Computed values

Calculations on subsurface interstitial C under the Si-terminated MnP-type RhSi(011) surface (axes b < a < c, 1.3 C atoms/nm², most stable site 2.15 to 4.3 Å deep) with BEEF-vdW on rescaled rev-vdW-DF2 geometries (remark: the same calculation in rev-vdW-DF2 missed its lab check on pure metals; a whole plane shifted sideways, so it may depend on the slab's size) yield a C incorporation energy referenced to gaseous CH4 minus 2 H2 (negative means exothermic) of 4.23 eV and an E_rel with respect to C_ads of 1.32 eV. Calculations on an O atom (bonded to 1 In and 3 Zn at 1.94 to 2.13 Å) in amorphous In-Ga-Zn oxide (In:Ga:Zn = 2:1:3) (defect-free, quenched sample 6) with DFT (r2SCAN) (remark: such values missed their lab check; a learned potential made the glass) yield a ¹⁷O NMR quadrupolar coupling parameter C_Q of 1.51 MHz and an EFG asymmetry parameter η of 0.58. With DFT (r2SCAN), we obtain for mode I cleavage on (310) in elemental silicon (Si) [Fd-3m] (faces terminated by complementary parts of a single atomic layer) (remark: not checked against measurements) an ideal work of separation to form two surfaces relaxed with (1×1) periodicity of 3.34 J m⁻². Calculations on a Ga atom (bonded to 4 O; 3.17 Å from the defect) at interstitial H (charge -1; as H on metal; nearest metals Ga at 1.6 Å, In at 2.5 Å, In at 2.8 Å, In at 3.0 Å and Ga at 3.2 Å) in amorphous In-Ga oxide (In:Ga = 2:1) with HSE06 on r²SCAN geometries (remark: such values missed their lab check; a learned potential made the glass; usually not the lowest form at this charge) yield a ⁷¹Ga C_Q of 27.6 MHz.